Σ5 (310)[001] symmetric tilt grain boundary in bcc Mo, pulled along its normal at 0 K with the lateral lattice held, 52-site bicrystal 5.2 Å across at its narrowest with boundaries 13 Å apart, 450 eV cutoff, strain counted from the clean bicrystal's length, tension positive by RPBE → normal stress at 0% strain -0.6 GPa, normal stress at 3% strain 9.7 GPa, normal stress at 6% strain 17.8 GPa, normal stress at 9% strain 24.0 GPa, normal stress at 10.5% strain 26.5 GPa
Σ5 (310)[001] symmetric tilt grain boundary in fcc Cu, pulled along its normal at 0 K with the lateral lattice held, 40-site bicrystal 3.6 Å across at its narrowest with boundaries 12 Å apart, 450 eV cutoff, strain counted from the clean bicrystal's length, tension positive by r²SCAN (remark: not fully relaxed) → normal stress at 16.5% strain 10.7 GPa, normal stress at 18% strain 11.9 GPa
Σ7 (321)[-111] symmetric tilt grain boundary in bcc W, pulled along its normal at 0 K with the lateral lattice held, 60-site bicrystal 5.5 Å across at its narrowest with boundaries 13 Å apart, 450 eV cutoff, strain counted from the clean bicrystal's length, tension positive by RPBE → normal stress at 0% strain -0.4 GPa, normal stress at 3% strain 10.8 GPa, normal stress at 6% strain 19.8 GPa, normal stress at 9% strain 26.5 GPa, normal stress at 10.5% strain 28.9 GPa